{"compound": "PdMgGd", "space_group": "P-62m", "method": "r2SCAN", "calculated band gap [eV]": 0.00}
{"compound": "TiZr15O32", "space_group": "P1", "method": "r2SCAN0", "calculated band gap [eV]": 5.87}